Calculated properties

[PBEsol] zinc blende AlN with Ca on 33.3% of the cation sites and Ta on 16.7% of the cation sites, stress-free, one quasi-random Al24Ca16Ta8N48 cell (remark: not checked against measurements): E − Ewz = 68.2 meV per formula unit
[r2SCAN+rVV10] Be-substituted ZnO in the layered hexagonal phase, kept flat, with Be at 4.17% cation-site occupancy, zero pressure, one Zn46Be2O48 SQS (remark: not checked against measurements): E − Ewz = 128.1 meV per formula unit
[r²SCAN] Mg-Ti co-doped h-BN-like AlN (8.33% Mg, 8.33% Ti of cation sites), constrained to be planar, zero pressure, one Al40Mg4Ti4N48 SQS (remark: not checked against measurements): E − Ewz = 142.3 meV per formula unit
[r²SCAN] Gd-substituted AlN in the layered hexagonal phase, kept flat, with Gd at 8.33% cation-site occupancy, zero pressure, one Al44Gd4N48 SQS (remark: not checked against measurements): E − Ewz = 243.8 meV per formula unit